crystal	system	theory	remark	mean energy of the minority-spin V d level in the conduction band (above the valence band edge) [eV]	bottom of the minority-spin V d level in the conduction band (above the valence band edge) [eV]	top of the minority-spin V d level in the conduction band (above the valence band edge) [eV]	filling of the minority-spin V d level in the conduction band [%]	share on V of the minority-spin V d level in the conduction band [%]
R3m InGaZnO$_{4}$ with 11.1% of the Zn atoms replaced by V (1.4×10²¹ cm⁻³)	crystalline, separate Ga and Zn layers, periodic dopants (q = 0), undoped r2SCAN cell, w/o SOC	LAK on r²SCAN geometries	not checked against measurements	5.42	5.16	5.75	0.0	61
3C-SiC (space group F-43m) doped with 3.0×10²¹ cm⁻³ V occupying 6.25% of the Si sites	periodic doping, neutral charge state, lattice vectors held at pristine r2SCAN values, -42m symmetry at the dopant, SOC off	LAK on r²SCAN geometries	not checked against measurements; another form is close in energy, and other methods may prefer it	3.67	2.65	4.94	0.0	66